Within LDA+U, AuLuY2Zn2 (P-3m1) is found to have an average DOS within approximately ±0.2 eV of the Fermi level of 0.775 states/eV per atom.

ferroelectric lithium tantalate (uniaxial [0001] strain of -3%) was studied in PET-OMat-S (machine-learned potential) (remark: without LO-TO splitting), where its highest optical phonon frequency at Γ equals 899 1/cm.

Within PET-OMat-S (machine-learned potential), NiSiY (P4/nmm) is found to have an elastic stiffness c44 of 53.82 GPa, a ν_VRH of 0.276, a longitudinal sound velocity vl (polycrystalline) of 5.503 km s⁻¹, a polycrystalline shear wave velocity of 3.062 km s⁻¹ and a Debye temperature from elastic constants of 389.7 K.

Au3Ba2Pb (Pmm2) (in the Ba2Au3Ge lattice) was studied in HSE06, where its frequency of the lowest Γ-point optical mode (negative values denote imaginary frequencies) equals 30.54 1/cm.